First-principles data

compound	system	method	remark	result
2×1-reconstructed (100) face of germanium with one hydrogen atom chemisorbed on every dimer atom	band of the N-C stretch of CH2 bonded to C and N (mixed with the N-C stretch of CH3 bonded to N; the higher in wavenumber of 2 such; one mode per cell) at the reacting site after the step Ge-H* + Hf(NEtMe)4 → Ge-NEtMe* + HfH(NEtMe)3, in-plane cell area of 1.3 nm²	r²SCAN+rVV10	not checked against measurements; the product may have lower forms	absolute IR intensity A per cell (E-field perpendicular to the surface) 0.9 km/mol
alpha-cristobalite SiO2 (101) surface carrying 4.9 × 10¹⁴ single silanols/cm²	band of the Si-O stretch of OH bonded to Hf and Si (one mode per cell) at the reacting site before the step O-HfBr3* + NH3 → O-HfBr2(NH2)* + HBr (earlier: HfBr4 binds at O-H and loses Br as HBr), in-plane cell area of 1.6 nm²	DFT-PBEsol	not checked against measurements; less sure, as it couples to atoms that were held	absolute IR intensity A per cell (E-field perpendicular to the surface) 44 km/mol
GaAs(110) fully covered with Ga–OH and As–H groups (one adsorbate per top-layer Ga or As)	band of the bend of OH bonded to Ga (the higher in wavenumber of 2 such; 2 modes per cell) at the reacting site after the step O-H* + MoO2Cl2 → O-MoO2Cl* + HCl, in-plane cell area of 1.4 nm²	DFT-PBEsol	not checked against measurements; the product may have lower forms; rough, from few k-points	per-cell infrared absorption intensity summed over x and y in the surface plane 250 km/mol
OH-terminated amorphous InGaZnO4 (6.9 OH nm⁻²)	band of the torsion of OH bonded to Ga (one mode per cell) at the reacting site before the step O-H* + TiCl4 → O-TiCl3* + HCl, in-plane cell area of 1.2 nm²	DFT-PBEsol	not checked against measurements; one small patch, and a learned potential made the glass	absolute IR intensity A per cell (E-field perpendicular to the surface) 0.3 km/mol
Si(110) covered with hydrogen except at the reacting site	band of the umbrella of GeH3 bonded to Si (mixed with the umbrella of GeH3 bonded to Ge; one mode per cell) at the reacting site after the step Ge2H6(g) → GeH3* + GeH3* (at two bonded surface atoms (bare Si and bare Ge)), in-plane cell area of 1.3 nm²	DFT-PBEsol	not checked against measurements; the product may have lower forms; rough, from few k-points	per-cell infrared absorption intensity summed over x and y in the surface plane 11 km/mol
clean Si0.75Ge0.25(001)-2×1	band of the bend of SiH bonded to Ge and two Si (2 modes per cell) at the reacting site after the step SiH4(g) → SiH3* + H* (at the two atoms of one dimer (bare Si and bare Si)), in-plane cell area of 2.4 nm²	r²SCAN+rVV10	not checked against measurements; the product may have lower forms	absolute IR intensity A per cell (E-field perpendicular to the surface) 0.3 km/mol
hydroxylated α-Al2O3(0001), with 15.3 bridging OH per nm²	band of the bend of OH bonded to two Al and Hf (the lower in wavenumber of 2 such; one mode per cell) at the reacting site after the step O-H* + O-Hf(OH)3* → (O)2Hf(OH)2* + H2O (earlier: HfCl4 binds at O-H and loses Cl as HCl, then H2O replaces the grafted group's Cl with OH, releasing HCl (three times)), 1.4 nm² cell	rev-vdW-DF2	not checked against measurements; the product may have lower forms	absolute IR intensity A per cell (E-field perpendicular to the surface) 20 km/mol
clean (110) surface of molybdenum	band of the symmetric Mo-C stretch of C bonded to three Mo and O (one mode per cell) at the reacting site after the step Ru(dmbd)(CO)3 → Ru(dmbd)(CO)2* + CO* (dmbd = 2,3-dimethylbutadiene), in-plane cell area of 1.1 nm²	DFT-PBEsol	not checked against measurements; the product may have lower forms	absolute IR intensity A per cell (E-field perpendicular to the surface) 0.1 km/mol
β-Si3N4(0001) with NH2 and NH coverages of 6.0 and 6.0 nm⁻²	band of the twist of SiH2 bonded to I and N (mixed with the bend of NH bonded to two Si; one mode per cell) at the reacting site after the step N-H* + SiH2I2 → N-SiH2I* + HI, in-plane cell area of 1.5 nm²	rev-vdW-DF2	not checked against measurements; the product may have lower forms	absolute IR intensity A per cell (E-field perpendicular to the surface) 37 km/mol
hydroxylated MgO(111) at a bridging-OH coverage of 13.1 per nm²	band of the C-H stretch of CH3 bonded to N (the highest in wavenumber of 3 such; 3 modes per cell) at the reacting site after the step O-H* + Hf(NMe2)4 → O-Hf(NMe2)3* + HNMe2, in-plane cell area of 0.9 nm²	DFT-PBEsol	not checked against measurements; the product may have lower forms	absolute IR intensity A per cell (E-field perpendicular to the surface) 6.8 km/mol
TiN(111) surface with a complete O layer in place of the next N layer and H on a third of the O atoms	band of the symmetric Ti-O stretch of OH bonded to three Ti (mixed with the symmetric Ti-O stretch of O bonded to three Ti; the lower in wavenumber of 2 such; one mode per cell), in-plane cell area of 0.9 nm²	DFT-PBEsol	not checked against measurements; an idealized termination	absolute IR intensity A per cell (E-field perpendicular to the surface) 0.6 km/mol
clean (111) surface of iridium	band of the antisymmetric Si-F stretch of F bonded to Si (the higher in wavenumber of 2 such; one mode per cell) at the reacting site before the step F* + SiF3* → SiF4 (earlier: SiF4 dissociates at its bond to F), in-plane cell area of 1.0 nm²	r²SCAN+rVV10	not checked against measurements	absolute IR intensity A per cell (E-field perpendicular to the surface) 0.0 km/mol
hydroxylated (-111) surface of monoclinic ZrO2 with 4.5 bridging OH groups per nm²	band of the bend of OH bonded to Hf and Zr (mixed with the bend of OH bonded to Zr; the 3rd highest in wavenumber of 3 such; one mode per cell) at the reacting site after the step O-HfCl3* + H2O → O-HfCl2(OH)* + HCl (earlier: HfCl4 binds at O-H and loses Cl as HCl), in-plane cell area of 1.3 nm²	r²SCAN+rVV10	not checked against measurements; the product may have lower forms	absolute IR intensity A per cell (E-field perpendicular to the surface) 0.1 km/mol
clean (0001) surface of ruthenium	band of the bend of CH bonded to two C and two Ru (mixed with the bend of CH bonded to two C and Ru; C-C stretch of CH bonded to two C and Ru; the 2nd highest in wavenumber of 3 such; one mode per cell) at the reacting site after the step RuCp2 → C10H9Ru* + H* (RuCp2 dissociates at a C-H bond of a ring), in-plane cell area of 1.0 nm²	r²SCAN+rVV10	not checked against measurements; the product may have lower forms	absolute IR intensity A per cell (E-field perpendicular to the surface) 0.0 km/mol
clean (111) surface of rhodium	band of the O-C stretch of CH3 bonded to O (one mode per cell) at the reacting site before the step OMe* → O* + CH3* (earlier: OMe is adsorbed alone), in-plane cell area of 1.0 nm²	r²SCAN+rVV10	not checked against measurements	absolute IR intensity A per cell (E-field perpendicular to the surface) 57 km/mol
hydroxylated (-111) surface of monoclinic HfO2 with 2.3 terminal OH/nm² and 2.3 bridging OH/nm²	band of the bend of OH bonded to two Hf (the lower in wavenumber of 2 such; one mode per cell) at the reacting site before the step O-H* + InMe3 → O-InMe2* + CH4, in-plane cell area of 1.3 nm²	r²SCAN+rVV10	not checked against measurements	absolute IR intensity A per cell (E-field perpendicular to the surface) 35 km/mol